DFT results

* W2Nb2Si7Ge [I4mm]: PBEsol volume per atom 14.1 Å^3/atom